DFT results

| crystal | system | theory | remark | result |
|---|---|---|---|---|
| hydroxylated (0001) surface of wurtzite ZnO with 5.6 bridging OH groups per nm² | reaction [C6H5N]H* + MoCl5 → [C6H5N]MoCl4* + HCl at a full inhibitor layer of aniline (bound by aniline + OH* → C6H6N* + H2O; 4.9 per nm²), surface cell area 1.44 nm², p = 10 Pa | transition-state theory on HSE06-D3(BJ)//r2SCAN+rVV10 | not checked against measurements; from a constrained structure, not a true saddle; the adsorbed precursor is ionized, so this holds only at about one per cell; the final products' energy is unknown; the polar slab has an unscreened field; with estimated vibrations | log10 of the net rate per site in s⁻¹, ignoring competing reactions (250 °C) -32.1; log10 of the net rate per site in s⁻¹, ignoring competing reactions (400 °C) -25.1; log10 of the net rate per site in s⁻¹, ignoring competing reactions (550 °C) -20.6 |
| clean (111) surface of copper | reaction C4H7O2* + H2 → nPrCOOH + H* at a full inhibitor layer of butanoic acid (bound by nPrCOOH → C4H7O2* + ½ H2; 6.1 per nm²), surface cell area 1.48 nm², p = 10 Pa | transition-state theory on rev-vdW-DF2//r2SCAN+rVV10 | r2SCAN+rVV10 missed its lab check on layers' densities and losses | log10 of the net rate per site in s⁻¹, ignoring competing reactions (150 °C) -4.5; log10 of the net rate per site in s⁻¹, ignoring competing reactions (250 °C) -3.1; log10 of the net rate per site in s⁻¹, ignoring competing reactions (350 °C) -2.2; log10 of the net rate per site in s⁻¹, ignoring competing reactions (450 °C) -1.5 |
| disordered RuO2 layer on Ru(0001), with 3.8 OH per nm² (a model of ruthenium's native oxide) | reaction [C5H7O2]* + Ru(tmm)(CO)3 → [C5H7O2]Ru(tmm)(CO)2* + CO (Ru(tmm)(CO)3 = tricarbonyl(trimethylenemethane)ruthenium) at a full inhibitor layer of acetylacetone (enol) (bound by Hacac + OH* → C5H7O2* + H2O; 2.5 per nm²), less one molecule per cell,, 1.57 nm² cell, gas at 10 Pa | transition-state theory on r2SCAN+rVV10 | not checked against measurements; a structure isn't fully relaxed; an upper limit; from a constrained structure, not a true saddle; one patch of a glass that a learned potential made; the final products' energy is unknown; the true top may be higher; with estimated vibrations | log10 of the net rate per site in s⁻¹, ignoring competing reactions (150 °C) -26.1; log10 of the net rate per site in s⁻¹, ignoring competing reactions (250 °C) -21.4; log10 of the net rate per site in s⁻¹, ignoring competing reactions (350 °C) -18.1 |
| clean TiN(100) surface | reaction [C4H7O]* + Mo(CO)6 → [C4H7O]Mo(CO)5* + CO at a full inhibitor layer of butanal (bound by butanal → C4H7O* + ½ H2; 5.6 per nm²), less one molecule per cell,, surface cell area 1.78 nm², p = 10 Pa | transition-state theory on r2SCAN+rVV10 | not checked against measurements; an unconfirmed saddle; with estimated vibrations | log10 of the net rate per site in s⁻¹, ignoring competing reactions (150 °C) -19.2; log10 of the net rate per site in s⁻¹, ignoring competing reactions (250 °C) -15.9; log10 of the net rate per site in s⁻¹, ignoring competing reactions (350 °C) -13.6 |
| clean (0001) surface of ruthenium | reaction HfCl4 → HfCl3* + Cl* at a full inhibitor layer of imidazole (bound by imidazole → C3H3N2* + ½ H2; 4.4 per nm²), surface cell area 1.57 nm², p = 10 Pa | transition-state theory on optB88-vdW//r2SCAN+rVV10 | not checked against measurements; the inhibitors move aside, over an unknown barrier; the product can fall back, so it assumes a further step that takes 1 s; with estimated vibrations | log10 of the net rate per site in s⁻¹, ignoring competing reactions (150 °C) -2.0; log10 of the net rate per site in s⁻¹, ignoring competing reactions (250 °C) -1.6; log10 of the net rate per site in s⁻¹, ignoring competing reactions (350 °C) -2.1 |
| amorphous SiO<sub>2</sub> with 4.1 OH per 100 Å² of surface | reaction O-[C3H9Si]* + Ir(MeCp)(chd) → O-Ir(chd)* + [C3H9Si]MeCp (Ir(MeCp)(chd) = (1,3-cyclohexadiene)(methylcyclopentadienyl)iridium) at a full inhibitor layer of (dimethylamino)trimethylsilane (bound by SiMe3(NMe2) + H* → SiC3H9* + C2H7N; 2.8 per nm²), less one molecule per cell,, surface cell area 1.45 nm², p = 10 Pa | transition-state theory on optB88-vdW//r2SCAN+rVV10 | not checked against measurements; from a constrained structure, not a true saddle; one patch of a glass that a learned potential made; the final products' energy is unknown; the slab has a lower form; with estimated vibrations | log10 of the net rate per site in s⁻¹, ignoring competing reactions (150 °C) -31.5; log10 of the net rate per site in s⁻¹, ignoring competing reactions (250 °C) -25.9; log10 of the net rate per site in s⁻¹, ignoring competing reactions (350 °C) -22.0 |
| clean CoSi<sub>2</sub>(111) terminated by a Si-Co-Si trilayer | reaction MoO2Cl2 → MoO2Cl* + Cl* at a full inhibitor layer of aniline (bound by aniline → C6H6N* + H*; 3.6 per nm²), surface cell area 1.10 nm², p = 10 Pa | transition-state theory on r2SCAN+rVV10 | not checked against measurements; from a constrained structure, not a true saddle; the inhibitors move aside, over an unknown barrier; the top may be a constrained point on the way into the layer; with estimated vibrations | log10 of the net rate per site in s⁻¹, ignoring competing reactions (250 °C) -4.2; log10 of the net rate per site in s⁻¹, ignoring competing reactions (400 °C) -3.3; log10 of the net rate per site in s⁻¹, ignoring competing reactions (550 °C) -2.9 |
| amorphous HfO<sub>2</sub> with 6.7 OH per 100 Å² of surface | reaction [C6H5N]H* + Y(MeCp)3 → [C6H5N]Y(MeCp)2* + MeCpH (Y(MeCp)3 = tris(methylcyclopentadienyl)yttrium) at a full inhibitor layer of aniline (bound by aniline + OH* → C6H6N* + H2O; 4.2 per nm²), surface cell area 1.19 nm², p = 10 Pa | transition-state theory on rev-vdW-DF2//r2SCAN+rVV10 | not checked against measurements; from a constrained structure, not a true saddle; one patch of a glass that a learned potential made; the final products' energy is unknown; with estimated vibrations | log10 of the net rate per site in s⁻¹, ignoring competing reactions (150 °C) -40.0; log10 of the net rate per site in s⁻¹, ignoring competing reactions (250 °C) -33.0; log10 of the net rate per site in s⁻¹, ignoring competing reactions (350 °C) -28.2 |
| a-Al<sub>2</sub>O<sub>3</sub> with 7.2 F/nm² | reaction Ru(tmm)(CO)3 → Ru(tmm)(CO)2* + CO (Ru(tmm)(CO)3 = tricarbonyl(trimethylenemethane)ruthenium) at a full inhibitor layer of (dimethylamino)trimethylsilane (bound by SiMe3(NMe2) → SiMe3(NMe2)*; 0.9 per nm²), surface cell area 1.11 nm², p = 10 Pa | transition-state theory on ωB97M-V//r2SCAN+rVV10 | not checked against measurements; one patch of a glass that a learned potential made; the slab has a lower form; with estimated vibrations | log10 of the net rate per site in s⁻¹, ignoring competing reactions (150 °C) -9.1; log10 of the net rate per site in s⁻¹, ignoring competing reactions (250 °C) -7.3; log10 of the net rate per site in s⁻¹, ignoring competing reactions (350 °C) -6.1 |
| a-MoO<sub>3</sub> surface (4.1 OH nm⁻²) representing the native oxide of molybdenum | reaction [C5H4N]H* + HfCl4 → [C5H4N]HfCl3* + HCl at a full inhibitor layer of pyridine (bound by pyridine → C5H4N* + H*; 2.0 per nm²), surface cell area 1.46 nm², p = 10 Pa | transition-state theory on HSE06-D3(BJ)//r2SCAN+rVV10 | not checked against measurements; a structure isn't fully relaxed; from a constrained structure, not a true saddle; its electronic state is in doubt; one patch of a glass that a learned potential made; with estimated vibrations | log10 of the net rate per site in s⁻¹, ignoring competing reactions (150 °C) -21.2; log10 of the net rate per site in s⁻¹, ignoring competing reactions (250 °C) -14.6; log10 of the net rate per site in s⁻¹, ignoring competing reactions (350 °C) -10.1 |
| a-WO<sub>3</sub> with 4.1 OH/nm² (W native oxide model) | reaction Ru(PhEt)(Et-chd) → Ru(PhEt)* + Et-chd (Ru(PhEt)(Et-chd) = (1-ethyl-1,4-cyclohexadiene)(ethylbenzene)ruthenium), surface cell area 1.46 nm², p = 10 Pa | transition-state theory on HSE06-D3(BJ)//r2SCAN+rVV10 | r2SCAN+rVV10 missed its lab check on sticking probabilities; a lower path may exist; an electron probably moves on adsorption; an upper limit; crowded by its periodic images; from a constrained structure, not a true saddle; its electronic state is in doubt; one patch of a glass that a learned potential made; the adsorbed molecule is an ion; with estimated vibrations | log10 of the net rate per site in s⁻¹, ignoring competing reactions (150 °C) -3.6; log10 of the net rate per site in s⁻¹, ignoring competing reactions (250 °C) -3.2; log10 of the net rate per site in s⁻¹, ignoring competing reactions (350 °C) -3.0; log10 of the net rate per site in s⁻¹, ignoring competing reactions (450 °C) -2.7 |
| clean (110) surface of tungsten | reaction [C4H9S]* + AlEt3 → Et* + [C4H9S]AlEt2 (AlEt3 = triethylaluminium) at a full inhibitor layer of butanethiol (bound by BuSH → C4H9S* + ½ H2; 6.1 per nm²), surface cell area 1.48 nm², p = 10 Pa | transition-state theory on rev-vdW-DF2//r2SCAN+rVV10 | not checked against measurements; an inhibitor lifts off the surface, over an unknown barrier; from a constrained structure, not a true saddle; the final products' energy is unknown; with estimated vibrations | log10 of the net rate per site in s⁻¹, ignoring competing reactions (150 °C) -50.8; log10 of the net rate per site in s⁻¹, ignoring competing reactions (250 °C) -41.7; log10 of the net rate per site in s⁻¹, ignoring competing reactions (350 °C) -35.5 |
| bare Mo(110) | reaction MoO2Cl2 → MoO2Cl2* (between the inhibitors) at a full inhibitor layer of hexanethiol (bound by HexSH → C6H13S* + ½ H2; 5.9 per nm²), less one molecule per cell,, 1.54 nm² cell, gas at 10 Pa | transition-state theory on r2SCAN+rVV10 | not checked against measurements; from a constrained structure, not a true saddle; the adsorbed precursor is ionized, so this holds only at about one per cell; the inhibitors move aside, over an unknown barrier; the reference layer relaxed to a lower form; the top may be a constrained point on the way into the layer; with estimated vibrations | log10 of the net rate per site in s⁻¹, ignoring competing reactions (250 °C) 0.0; log10 of the net rate per site in s⁻¹, ignoring competing reactions (400 °C) -0.1; log10 of the net rate per site in s⁻¹, ignoring competing reactions (550 °C) -0.1 |
| β-Si3N4(0001) with 6.0 OH and 6.0 NH per nm², carrying the product of O-H* + Ru(cymene)(chd) → O-Ru(cymene)(chd·H)* | reaction Ru(cymene)(chd·H)* + H2 → RuH(cymene)(chd·H)* + H* (with that H on an atom that held the fragment), surface cell area 1.50 nm², p = 10 Pa | transition-state theory on optB88-vdW//r2SCAN+rVV10 | not checked against measurements; a by-product's leaving isn't counted; a lower path may exist; a product has no bond to the surface, and might desorb; other bonds change too; the product can fall back, so it assumes a further step that takes 1 s; the slab has a lower form; with estimated vibrations | log10 of the net rate per site in s⁻¹, ignoring competing reactions (150 °C) -7.7; log10 of the net rate per site in s⁻¹, ignoring competing reactions (250 °C) -6.0; log10 of the net rate per site in s⁻¹, ignoring competing reactions (350 °C) -6.4; log10 of the net rate per site in s⁻¹, ignoring competing reactions (450 °C) -6.8 |
| clean TiC(100) surface | reaction Ru(tmm)(CO)3 → Ru(tmm)(CO)2* + CO* (Ru(tmm)(CO)3 = tricarbonyl(trimethylenemethane)ruthenium) at a full inhibitor layer of butanethiol (bound by BuSH → C4H9S* + H*; 2.5 per nm²), less one molecule per cell,, surface cell area 1.21 nm², p = 10 Pa | transition-state theory on optB88-vdW//r2SCAN+rVV10 | not checked against measurements; the product can fall back, so it assumes a further step that takes 1 s; with estimated vibrations | log10 of the net rate per site in s⁻¹, ignoring competing reactions (150 °C) -11.7; log10 of the net rate per site in s⁻¹, ignoring competing reactions (250 °C) -11.1; log10 of the net rate per site in s⁻¹, ignoring competing reactions (350 °C) -11.7 |
| (0001) surface of wurtzite CoO bearing 5.7 bridging OH groups per square nanometre, representing cobalt native oxide | reaction Ru(tmm)(CO)3 → Ru(tmm)(CO)2* + CO (Ru(tmm)(CO)3 = tricarbonyl(trimethylenemethane)ruthenium) at a full inhibitor layer of butanethiol (bound by BuSH + OH* → C4H9S* + H2O; 5.7 per nm²), less one molecule per cell,, surface cell area 1.40 nm², p = 10 Pa | transition-state theory on r2SCAN+rVV10 | not checked against measurements; a higher saddle may lie on the way; other bonds change too; with estimated vibrations | log10 of the net rate per site in s⁻¹, ignoring competing reactions (150 °C) -33.0; log10 of the net rate per site in s⁻¹, ignoring competing reactions (250 °C) -26.8; log10 of the net rate per site in s⁻¹, ignoring competing reactions (350 °C) -22.6 |